formula & symmetry & functional & result \\
\hline
Ru2FeSn & Fm-3m & r²SCAN & ruthenium 4d density of states at the Fermi energy per eV per ruthenium atom 0.77; iron 3d density of states at the Fermi energy per eV per iron atom 0.15; tin 5s density of states at the Fermi energy per eV per tin atom 0.013; tin 5p density of states at the Fermi energy per eV per tin atom 0.080 \\
half-Heusler MgCuSb & - & r²SCAN & copper 3d density of states at the Fermi energy per eV per copper atom 0.045; antimony 5s density of states at the Fermi energy per eV per antimony atom 0.017; antimony 5p density of states at the Fermi energy per eV per antimony atom 0.13 \\
Rh$_{4}$AgIn$_{5}$ & P4/mmm & r²SCAN & rhodium 4d density of states at the Fermi energy per eV per rhodium atom 0.52; silver 4d density of states at the Fermi energy per eV per silver atom 0.047; indium 5s density of states at the Fermi energy per eV per indium atom 0.043; indium 5p density of states at the Fermi energy per eV per indium atom 0.20 \\
Y$_{2}$ScRhGa$_{3}$Si$_{2}$ & Amm2 & r²SCAN & yttrium 4d density of states at the Fermi energy per eV per yttrium atom 0.38; scandium 3d density of states at the Fermi energy per eV per scandium atom 0.50; rhodium 4d density of states at the Fermi energy per eV per rhodium atom 0.21; gallium 4s density of states at the Fermi energy per eV per gallium atom 0.010; gallium 4p density of states at the Fermi energy per eV per gallium atom 0.13; silicon 3p density of states at the Fermi energy per eV per silicon atom 0.074 \\
SrRhPtGe$_{2}$ & I$\bar{4}$m2 & r²SCAN & strontium 4d density of states at the Fermi energy per eV per strontium atom 0.42; rhodium 4d density of states at the Fermi energy per eV per rhodium atom 1.21; platinum 5d density of states at the Fermi energy per eV per platinum atom 0.59; germanium 4s density of states at the Fermi energy per eV per germanium atom 0.034; germanium 4p density of states at the Fermi energy per eV per germanium atom 0.45 \\
ordered Zr$_{0.5}$Ti$_{0.5}$In & P4/mmm & r²SCAN & zirconium 4d density of states at the Fermi energy per eV per zirconium atom 0.90; titanium 3d density of states at the Fermi energy per eV per titanium atom 0.73; indium 5s density of states at the Fermi energy per eV per indium atom 0.016; indium 5p density of states at the Fermi energy per eV per indium atom 0.14 \\
Sn$_{3}$Sb$_{2}$Te & Fddd & r²SCAN+rVV10 & tin 5s density of states at the Fermi energy per eV per tin atom 0.16; tin 5p density of states at the Fermi energy per eV per tin atom 0.25; antimony 5s density of states at the Fermi energy per eV per antimony atom 0.027; antimony 5p density of states at the Fermi energy per eV per antimony atom 0.47; tellurium 5s density of states at the Fermi energy per eV per tellurium atom 0.019; tellurium 5p density of states at the Fermi energy per eV per tellurium atom 0.43 \\
Hf$_{6}$ZnIn$_{5}$ & Cmmm & r²SCAN & hafnium 5d density of states at the Fermi energy per eV per hafnium atom 0.95; zinc 3d density of states at the Fermi energy per eV per zinc atom 0.018; indium 5s density of states at the Fermi energy per eV per indium atom 0.009; indium 5p density of states at the Fermi energy per eV per indium atom 0.20 \\
Ca$_{2}$Rh$_{2}$Cd & Immm & r²SCAN & calcium 3d density of states at the Fermi energy per eV per calcium atom 0.18; rhodium 4d density of states at the Fermi energy per eV per rhodium atom 0.88; cadmium 4d density of states at the Fermi energy per eV per cadmium atom 0.031 \\
ScRhIrGa & F$\bar{4}$3m & r²SCAN & scandium 3d density of states at the Fermi energy per eV per scandium atom 0.092; rhodium 4d density of states at the Fermi energy per eV per rhodium atom 0.14; iridium 5d density of states at the Fermi energy per eV per iridium atom 0.11; gallium 4s density of states at the Fermi energy per eV per gallium atom 0.003; gallium 4p density of states at the Fermi energy per eV per gallium atom 0.071 \\
Pd8PtIn2 & C2/m & r²SCAN & palladium 4d density of states at the Fermi energy per eV per palladium atom 0.55; platinum 5d density of states at the Fermi energy per eV per platinum atom 1.26; indium 5s density of states at the Fermi energy per eV per indium atom 0.054; indium 5p density of states at the Fermi energy per eV per indium atom 0.19 \\
Sr2Rh4GaSn3 & P-4m2 & r²SCAN & strontium 4d density of states at the Fermi energy per eV per strontium atom 0.38; rhodium 4d density of states at the Fermi energy per eV per rhodium atom 0.46; gallium 4s density of states at the Fermi energy per eV per gallium atom 0.070; gallium 4p density of states at the Fermi energy per eV per gallium atom 0.51; tin 5s density of states at the Fermi energy per eV per tin atom 0.052; tin 5p density of states at the Fermi energy per eV per tin atom 0.41 \\
Ba$_{3}$Cu$_{17}$AgP$_{6}$ & C2/m & r²SCAN & barium 5d density of states at the Fermi energy per eV per barium atom 0.20; copper 3d density of states at the Fermi energy per eV per copper atom 0.095; silver 4d density of states at the Fermi energy per eV per silver atom 0.020; phosphorus 3p density of states at the Fermi energy per eV per phosphorus atom 0.32 \\
BiTiS$_{2}$ & P2/c & r²SCAN & bismuth 6s density of states at the Fermi energy per eV per bismuth atom 0.029; bismuth 6p density of states at the Fermi energy per eV per bismuth atom 0.55; titanium 3d density of states at the Fermi energy per eV per titanium atom 1.31; sulfur 3p density of states at the Fermi energy per eV per sulfur atom 0.11 \\
Zr$_{2}$Pd$_{2}$AgAuIn$_{2}$ & P$\bar{4}$m2 & r²SCAN & zirconium 4d density of states at the Fermi energy per eV per zirconium atom 0.84; palladium 4d density of states at the Fermi energy per eV per palladium atom 0.19; silver 4d density of states at the Fermi energy per eV per silver atom 0.063; gold 5d density of states at the Fermi energy per eV per gold atom 0.13; indium 5s density of states at the Fermi energy per eV per indium atom 0.019; indium 5p density of states at the Fermi energy per eV per indium atom 0.28 \\
Na4AgCu3F12 & Im-3 & r²SCAN+U & silver 4d density of states at the Fermi energy per eV per silver atom 0.43; copper 3d density of states at the Fermi energy per eV per copper atom 1.52; fluorine 2p density of states at the Fermi energy per eV per fluorine atom 0.75 \\
ordered Ta$_{0.5}$Nb$_{0.5}$Mn$_{2}$ & P$\bar{3}$m1 & r²SCAN & tantalum 5d density of states at the Fermi energy per eV per tantalum atom 0.93; niobium 4d density of states at the Fermi energy per eV per niobium atom 0.97; manganese 3d density of states at the Fermi energy per eV per manganese atom 0.52 \\
CaRh2GaSi & P4/nmm & r²SCAN & calcium 3d density of states at the Fermi energy per eV per calcium atom 0.21; rhodium 4d density of states at the Fermi energy per eV per rhodium atom 0.31; gallium 4s density of states at the Fermi energy per eV per gallium atom 0.058; gallium 4p density of states at the Fermi energy per eV per gallium atom 0.38; silicon 3p density of states at the Fermi energy per eV per silicon atom 0.21 \\
ScMg$_{2}$Ru & P4mm & r²SCAN & scandium 3d density of states at the Fermi energy per eV per scandium atom 0.53; ruthenium 4d density of states at the Fermi energy per eV per ruthenium atom 0.36 \\
Am4O3Br4 & Pmm2 & r²SCAN+rVV10 & americium 6d density of states at the Fermi energy per eV per americium atom 0.087; americium 5f density of states at the Fermi energy per eV per americium atom 1.49; oxygen 2p density of states at the Fermi energy per eV per oxygen atom 0.12; bromine 4p density of states at the Fermi energy per eV per bromine atom 0.053 \\
Ca$_{5}$Cu$_{2}$Au & I4/mcm & r²SCAN & calcium 3d density of states at the Fermi energy per eV per calcium atom 0.46; copper 3d density of states at the Fermi energy per eV per copper atom 0.049; gold 5d density of states at the Fermi energy per eV per gold atom 0.037 \\
Mn$_{3}$Sn$_{2}$Ge & P6/mmm & r²SCAN & manganese 3d density of states at the Fermi energy per eV per manganese atom 0.52; tin 5s density of states at the Fermi energy per eV per tin atom 0.011; tin 5p density of states at the Fermi energy per eV per tin atom 0.20; germanium 4s density of states at the Fermi energy per eV per germanium atom 0.041; germanium 4p density of states at the Fermi energy per eV per germanium atom 0.12 \\
Ca$_{3}$Ir$_{4}$Ge$_{4}$ & Immm & r²SCAN & calcium 3d density of states at the Fermi energy per eV per calcium atom 0.21; iridium 5d density of states at the Fermi energy per eV per iridium atom 0.40; germanium 4s density of states at the Fermi energy per eV per germanium atom 0.032; germanium 4p density of states at the Fermi energy per eV per germanium atom 0.38 \\
Sc2CrAl3 & P63/mmc & r²SCAN & scandium 3d density of states at the Fermi energy per eV per scandium atom 0.51; chromium 3d density of states at the Fermi energy per eV per chromium atom 0.29; aluminum 3p density of states at the Fermi energy per eV per aluminum atom 0.10 \\
YScCu$_{2}$Si$_{2}$ & P$\bar{3}$m1 & r²SCAN & yttrium 4d density of states at the Fermi energy per eV per yttrium atom 0.61; scandium 3d density of states at the Fermi energy per eV per scandium atom 0.68; copper 3d density of states at the Fermi energy per eV per copper atom 0.094; silicon 3p density of states at the Fermi energy per eV per silicon atom 0.17 \\
Ra$_{4}$AmO$_{5}$ & I4 & r²SCAN & radium 6d density of states at the Fermi energy per eV per radium atom 0.027; americium 6d density of states at the Fermi energy per eV per americium atom 0.017; americium 5f density of states at the Fermi energy per eV per americium atom 1.22; oxygen 2p density of states at the Fermi energy per eV per oxygen atom 0.011 \\
Ni12CuSb3 & P4/mmm & r²SCAN & nickel 3d density of states at the Fermi energy per eV per nickel atom 0.43; copper 3d density of states at the Fermi energy per eV per copper atom 0.15; antimony 5s density of states at the Fermi energy per eV per antimony atom 0.017; antimony 5p density of states at the Fermi energy per eV per antimony atom 0.19 \\
YSc$_{3}$Hf$_{2}$N$_{6}$ & C2/m & r²SCAN & yttrium 4d density of states at the Fermi energy per eV per yttrium atom 0.22; scandium 3d density of states at the Fermi energy per eV per scandium atom 0.30; hafnium 5d density of states at the Fermi energy per eV per hafnium atom 0.33; nitrogen 2p density of states at the Fermi energy per eV per nitrogen atom 0.061 \\
Y$_{3}$AgIn$_{2}$ & P4/mmm & r²SCAN & yttrium 4d density of states at the Fermi energy per eV per yttrium atom 0.85; silver 4d density of states at the Fermi energy per eV per silver atom 0.083; indium 5s density of states at the Fermi energy per eV per indium atom 0.041; indium 5p density of states at the Fermi energy per eV per indium atom 0.26 \\
Sr2Mn3Bi2O2 & I4/mmm & r²SCAN & strontium 4d density of states at the Fermi energy per eV per strontium atom 0.094; manganese 3d density of states at the Fermi energy per eV per manganese atom 0.33; bismuth 6s density of states at the Fermi energy per eV per bismuth atom 0.003; bismuth 6p density of states at the Fermi energy per eV per bismuth atom 0.007; oxygen 2p density of states at the Fermi energy per eV per oxygen atom 0.052 \\
BaCa$_{2}$Zn & I4/mmm & r²SCAN & barium 5d density of states at the Fermi energy per eV per barium atom 1.22; calcium 3d density of states at the Fermi energy per eV per calcium atom 0.57; zinc 3d density of states at the Fermi energy per eV per zinc atom 0.006 \\
YPd$_{4}$As$_{2}$ & P4$_{2}$/mnm & r²SCAN & yttrium 4d density of states at the Fermi energy per eV per yttrium atom 0.50; palladium 4d density of states at the Fermi energy per eV per palladium atom 0.38; arsenic 4s density of states at the Fermi energy per eV per arsenic atom 0.035; arsenic 4p density of states at the Fermi energy per eV per arsenic atom 0.48 \\